{"compound": "reaction of adsorbed MoO2I2 with adsorbed Si(CH3)3 to form adsorbed MoO2I and SiI(CH3)3 on Mo(110)", "method": "rev-vdW-DF2", "remark": "this method missed its lab check", "activation barrier from the separately adsorbed reactants [eV]": 2.32}
{"compound": "hexafluoroacetylacetone (enol) adsorbed on Si(111), with one H on each top Si atom", "system": "coverage 0.87 per nm², reacted: C5H3O2F6 (with H from the surface, on Si)", "method": "rev-vdW-DF2//r²SCAN+rVV10", "remark": "not checked against measurements; other products may be lower", "reactive adsorption energy from the gas (negative if exothermic) [eV]": -1.44}